{"formula": "trigonal Er2Hg3Ga(10-12) surface", "sg": "P3m1", "xc": "DFT-r2SCAN", "surface energy σ [J/m^2]": 0.96}
{"formula": "trigonal Ni4V2O9(10-14) surface", "sg": "P-3c1", "xc": "r2SCAN+U", "surface energy σ [J/m^2]": 0.97}
{"formula": "orthorhombic CaB2C14(010) surface", "sg": "Cmm2", "xc": "DFT-r2SCAN", "remark": "may be polar", "surface energy σ [J/m^2]": 0.55}
{"formula": "Cr3Al2Ge4", "sg": "C2", "case": "(20-1) surface", "xc": "DFT-r2SCAN", "surface energy σ [J/m^2]": 1.14}